Stillinger-Weber (force field) gives Cd6S5Te (P3m1) (-0.75% biaxial strain in the (0001) plane) a cell volume per atom of 25.9 Å3/atom.
SevenNet-0 (machine-learned potential) gives ordered Sn$_{0.25}$Si$_{0.75}$O$_2$ (P3, trigonal) (remark: without LO-TO splitting) a highest phonon wavenumber at q = 0 (without LO–TO splitting) of 1177 cm-1.